Computed values

With r²SCAN+rVV10, we obtain for the HF/amorphous Al2O3 adsorption system with a bare substrate (coverage 0.90 per nm², reacted: split into F (on Al) and H (on O), 1 F-H bond opened) (remark: not checked against measurements; one small patch, and a learned potential made the glass; other products may be lower) a reactive adsorption energy from the gas (negative if exothermic) of -2.64 eV.